PBEsol on HSE06 geometries gives Fe on Al's site in alpha-Al2O3 (space group R-3c) (charge 0, spin 5/2, about C3 symmetry, nucleus: O with 3 Al at 1.84 to 1.97 Å and 1 Fe at 1.92 Å, 1.92 Å from the atom with the most spin, mean of 3 alike) a ¹⁷O isotropic hyperfine coupling constant of -10.7 MHz, an anisotropic ¹⁷O hyperfine coupling constant b (A∥ = a + 2b) of -2.36 MHz, a nuclear quadrupole coupling constant of ¹⁷O of 1.97 MHz and a Voronoi spin population of the atom of 0.166 electrons.